Simulation summary

| Compound | System | Functional | Remark | Result |
|---|---|---|---|---|
| the aqueous cleavage of the Si-O bond of Si(CH3)(OH)2-OSiH3 (a cluster model of a low-k organosilicate) by OH⁻ with N(CH3)4⁺ | 3 further explicit waters, etchant at 1 mol/L, its parts already together, associative path | LC-ωPBE-D3(BJ)/SMD//B3LYP-D4 | this method missed its lab check; the change with temperature is unreliable | log10 of the Eyring rate per bond in s⁻¹ (80 °C, 1 mol/L of preassociated etchant) 2.8 |
| splitting of the germanium model compound Ge(GeH3)F2-GeH3 at the Ge-Ge bond by the OH⁻ anion in water | plus 3 explicit H2O, etchant conc. 1 M, proceeding associatively | LC-ωPBE-D3(BJ)/SMD//B3LYP-D4 | this method missed its lab check; the change with temperature is unreliable; ωB97M-V's barriers for Ge and SiGe are far above those from measured etch rates | log10 of the Eyring rate per bond in s⁻¹ (80 °C, 1 mol/L of etchant) -3.8 |
| the aqueous cleavage of the Si-O bond of Si(OH)2-O in the ring Si(OH)2O(SiH2O) (a cluster model of strained SiO2) by HF | 3 further explicit waters, etchant at 1 mol/L, associative path | r2SCAN-D4/SMD//B3LYP-D4 | this method missed its lab check; the change with temperature is unreliable | log10 of the Eyring rate per bond in s⁻¹ (80 °C, 1 mol/L of etchant) 7.9 |
| oxidation of the Ge–Si bond in Ge(OSiH3)3-SiH3 (a cluster model of native-oxide-covered SiGe) by aqueous H2O2 | with 3 extra water molecules treated explicitly, 1 mol L⁻¹ etchant, oxidation via a multistep mechanism | LC-ωPBE-D3(BJ)/SMD//B3LYP-D4 | this method missed its lab check; the change with temperature is unreliable; ωB97M-V's barriers for Ge and SiGe are far above those from measured etch rates | log10 of the Eyring rate per bond in s⁻¹ (80 °C, 1 mol/L of etchant) -3.4 |
| the aqueous cleavage of the Sn-O bond of Sn(OH)3-OSn(OH)2CH3 (a cluster model of a tin-oxo resist) by HF2⁻ | 3 further explicit waters, etchant at 1 mol/L, a path on which the metal first binds the new group | LC-ωPBE-D3(BJ)/SMD//B3LYP-D4 | this method missed its lab check; the change with temperature is unreliable; another path, with a much lower barrier, may be taken instead; the metal has fewer neighbors than in many solids, so may react far more easily than its film; the metal may hold too few waters; ωB97M-V's barriers on metals are below measured ones; forms with a further bridge, which can be much lower, were left out | log10 of the Eyring rate per bond in s⁻¹ (80 °C, 1 mol/L of etchant) 7.1 |
| cleavage of the Si–N bond by HF in water for the Si(CH3)3-NHSiH3 cluster model of SiCN | plus 3 explicit H2O, etchant conc. 1 M, proceeding associatively | ωB97M-V/C-PCM//B3LYP-D4 | this method missed its lab check; the change with temperature is unreliable; ωB97M-V's Si-N barriers are far below those from measured etch rates | log10 of the Eyring rate per bond in s⁻¹ (80 °C, 1 mol/L of etchant) 2.0 |
| the aqueous cleavage of the Ge-Si bond of Ge(SiH3)2(OH)-SiH3 (a cluster model of SiGe) by HF2⁻ | 3 further explicit waters, etchant at 1 mol/L, direct path with no adduct | ωB97M-V/C-PCM//B3LYP-D4 | this method missed its lab check; the change with temperature is unreliable; a structure keeps a stray imaginary mode; ωB97M-V's barriers for Ge and SiGe are far above those from measured etch rates | log10 of the Eyring rate per bond in s⁻¹ (80 °C, 1 mol/L of etchant) -12.1 |
| hydrolytic cleavage of the germanium–silicon bond of the SiGe model compound GeF3-SiH3 by H2O in an aqueous medium | neat H₂O, associative path, 3 added explicit H₂O | r2SCAN-D4/SMD//B3LYP-D4 | this method missed its lab check; the change with temperature is unreliable; ωB97M-V's barriers for Ge and SiGe are far above those from measured etch rates | log10 of the Eyring rate per bond in s⁻¹ (80 °C, in pure water) -11.8; log10 of the Eyring rate per bond in s⁻¹ (160 °C, in pure water) -8.7 |